{"compound": "Ti2 V1 Zn1", "space_group": "#123", "method": "HSE06", "density of states within about 0.2 eV of the Fermi level [states/eV per atom]": 0.911, "mean Fermi velocity [10⁵ m/s]": 3.187}
{"compound": "LaNi2SbC", "space_group": "Cmcm", "method": "LDA", "density of states within about 0.2 eV of the Fermi level [states/eV per atom]": 0.698}